formula & case & functional & remark & harmonic wavenumber [cm-1] \\
\hline
α-cristobalite SiO2(101) at a coverage of 4.9 NH2 nm⁻² & band of the Si-N stretch of NH bonded to Hf and Si (one mode per cell) at the reacting site after the step N-H* + Hf(NEtMe)4 → N-Hf(NEtMe)3* + HNEtMe, cell area 1.6 nm² & r2SCAN+rVV10 & such values missed their lab check in r2SCAN+rVV10; one of several forms of this termination; the product may have lower forms & 938 \\